tetragonal AlPd₆Ta (space group P4/mmm, tetragonal) / PBEsol / formation energy: -0.63 eV/atom
monoclinic Ga₂CuAuTeSe₃ (space group Cm, monoclinic) / PBEsol / bulk modulus: 64 GPa
monoclinic CdSn₂Pb₃Te₆ (space group C2/m, monoclinic) / HSE06 / calculated band gap: 0.43 eV
tetragonal ordered Cs₀.₅Na₀.₅MgSb₀.₂₅As₀.₇₅ (space group I4mm, tetragonal), -1.2% equibiaxial strain in (001) / B1WC / calculated band gap: 1.57 eV
monoclinic NiCuGe₃O₈ (space group Cm, monoclinic), -0.75% equibiaxial strain in (100) / PBEsol / calculated band gap: 0.25 eV
Pd6InSn (space group Fm-3m) / PBEsol / Poisson's ratio (Hill average): 0.363 / longitudinal speed of sound in a polycrystal: 4.626 km/s / transverse speed of sound in a polycrystal: 2.146 km/s / elastic Debye temperature: 287.7 K
GaAlNP (space group R3m) / HSE06 / bulk modulus: 121 GPa
tetragonal GaZrSi₂ (space group I4/mmm, tetragonal) / PET-OMAD-S (machine-learned potential) / bulk modulus: 124 GPa
monoclinic SnIn₃Sr₂ (space group Cm, monoclinic) / AM05 (remark: doubtful: it includes the strain energy of another functional's geometry) / formation energy: -0.47 eV/atom
KAu2PSe4 (space group I222), at 1.5 GPa / r²SCAN / lowest optical phonon at the zone centre (negative if imaginary): 19.07 cm⁻¹
rhombohedral Cd₂YSbO₆ (space group R3, rhombohedral), +2.25% shear deformation between [0001] and [112̄0] / HSE06 / calculated band gap: 3.53 eV
orthorhombic strontium dioxide (space group Immm, orthorhombic), at a pressure of 10 GPa / LDA / calculated smallest direct gap: 2.242 eV
orthorhombic Mn₆V₃NbTa₂ (space group Cmmm, orthorhombic), +3% biaxial strain in (010), no Poisson relaxation / PET-OMat-S (machine-learned potential) / energy relative to the unstrained cell: 33.60 meV/atom / mean in-plane stress, positive in tension: 12.50 GPa
hexagonal InKO₂ (space group P6₃/mmc, hexagonal) / MN15 / calculated smallest direct gap: 5.352 eV
tetragonal ordered HgSe₀.₁₂₅Te₀.₈₇₅ (space group P4̄m2, tetragonal) / Stillinger-Weber (force field) / volume: 33.0 Å³/atom
orthorhombic potassium niobium oxide (space group Amm2, orthorhombic) / SOGGA11-X / calculated band gap: 5.52 eV